Simulation summary

With GGA-PBE, we obtain for Ga3AlIn2N6 (Cm) a mean bond length at the Al site for 4-fold coordination of 1.938 Å and a mean bond length at the Ga site for 4-fold coordination of 1.985 Å.